Calculated properties

tetragonal O11 Pb9 Ti1 (P4)
functional: HSE06+D3
bandgap calculated with spin–orbit coupling (SOC): 2.22 eV
crystallographic density Dx: 9.38 g/cm³
ΔE vs. competing phases: 64 meV atom⁻¹

La24In7SbO48 (Cm)
functional: r²SCANh
bandgap calculated with spin–orbit coupling (SOC): 3.18 eV
crystallographic density Dx: 6.33 g/cm³
ΔE vs. competing phases: 40 meV atom⁻¹